Computed values

W4S3Se5 (P3m1), under biaxial strain of -1.5% in the (0001) plane by PBE+D3(BJ) → strain perpendicular to the (0001) plane 0.543 %
zinc tin nitride (ZnSnN2) (P3m1) by BLYP → formation energy 0.22 eV/atom
rubidium tetrachloropalladate (Rb2PdCl4) (P4/mmm) by MACE-MPA-0 (machine-learned potential) → formation energy -1.50 eV/atom
ZrTe (Fm-3m) by MACE-MPA-0 (machine-learned potential) → energy difference ΔE with respect to the Pnma phase 375.2 meV/atom
CsSrF3 (Pm-3m) by HSE06@PBE → computed VBM–CBM gap 8.28 eV
VPtSSe3 (P3m1), under +4.5% shear between [1-100] and [0001] by r2SCAN+D3(BJ)-ATM → magnetic moment 0.22 μ_B/atom
Cu2FeSiTe4 (Fmm2), under biaxial strain of -0.8% in the (001) plane by PBEsol → cell parameter a 8.243 Å, b lattice parameter 8.268 Å, cell parameter along the c axis 11.82 Å, D_calc 5.947 g cm⁻³, mean nearest-neighbor separation 2.531 Å, distance from copper to the closest atom in its first coordination shell 2.523 Å
TaAlCo6 (P-6m2) by LDA (remark: doubtful: it includes the strain energy of another functional's geometry) → formation energy -0.19 eV/atom
TiAlCu2 (P4mm) by PBE → near-Fermi-level density of states (DOS, window half-width ≈ 0.2 eV) 0.635 states/eV per atom, average Fermi velocity 3.658 10⁵ m/s
PtTa2P3F3 (Cm) by LDA (remark: doubtful: it includes the strain energy of another functional's geometry) → formation energy -1.32 eV/atom
AgAu2 (Immm) by LDA → near-Fermi-level density of states (DOS, window half-width ≈ 0.2 eV) 0.250 states/eV per atom, average Fermi velocity 12.68 10⁵ m/s
Na4HgP2 (R-3m) by PBEsol → me* 0.22 m_0